Compound	Space group	Functional	Remark	one-third of the trace of the high-frequency dielectric tensor	n$_{∞}$ (orientational average)
KNaI2Cl4	P-1	r²SCAN+D4	-	3.137	1.771
Li2BaSrSb2	P-3m1	DFT (PBEsol)	doubtful	10.74	3.277